Calculated properties

* orthorhombic Al₃As₂Sb [C222₁]: r²SCAN hole eff. mass (directional harmonic avg.) 0.244 m_e, ΔE vs. I4̄m2 order -7.029 meV per atom
* rhombohedral ordered Ga₀.₈Al₀.₂P [R3m], +6.75% shear deformation between [112̄0] and [11̄00]: vdW-DF-C09 hole eff. mass (directional harmonic avg.) 0.223 m_e, strain energy 15.64 meV per atom, tangential stress 3.577 GPa
* N-phase NaNbO₃: AM05 (remark: doubtful) hole eff. mass (directional harmonic avg.) 2.795 m_e
* orthorhombic AlB₆N₇ [Fmm2]: PBE+D3(BJ) hole eff. mass (directional harmonic avg.) 1.149 m_e
* defect chalcopyrite ZnGa₂S₄, +2% equibiaxial strain in (001), other strain components zero: GGA-PBE hole eff. mass (directional harmonic avg.) 0.499 m_e, strain energy 4.827 meV per atom, average in-plane stress (tensile positive) 1.697 GPa
* rhombohedral GeSi₆C₇ [R3m], same cell size and shape as SnSi₆C₇: GFN1-xTB (tight binding) hole eff. mass (directional harmonic avg.) 0.899 m_e
* La8N4S3Se3 [Pm]: GGA-PBEsol hole eff. mass (directional harmonic avg.) 1.076 m_e
* Pb4SSe2Te [Pm]: MS2 hole eff. mass (directional harmonic avg.) 0.193 m_e
* triclinic ordered LiAlSi₀.₅Ge₁.₅O₆ [P1], +1.6% uniaxial deformation along [100]: GGA-PBE (remark: doubtful) hole eff. mass (directional harmonic avg.) 2.801 m_e
* BaAg2GeS4 [I-42m], +1% biaxial strain in the (001) plane: GGA-PBEsol hole eff. mass (directional harmonic avg.) 0.476 m_e, strain energy 1.275 meV per atom, average in-plane stress (tensile positive) 0.949 GPa
* monoclinic ordered Cd₀.₅Zn₀.₅WO₄ [P2]: mBJ (remark: doubtful) hole eff. mass (directional harmonic avg.) 1.281 m_e
* orthorhombic HfSn₃O₈ [C222], under biaxial strain of -2.25% in the (001) plane: GGA-PBEsol (remark: doubtful) hole eff. mass (directional harmonic avg.) 2.485 m_e
* rutile SnO2 [P42/mnm]: WC hole eff. mass (directional harmonic avg.) 1.393 m_e
* SrCaSn2O6 [P4/mmm]: r²SCAN (remark: doubtful) hole eff. mass (directional harmonic avg.) 1.046 m_e
* Na6BiSbO8 [P2]: GGA-PBE (remark: doubtful) hole eff. mass (directional harmonic avg.) 3.692 m_e
* tetragonal ordered Hf₀.₇₅Zr₀.₂₅O₂ [P4̄m2], under biaxial strain of +3% in the (110) plane: GGA-PBEsol hole eff. mass (directional harmonic avg.) 1.253 m_e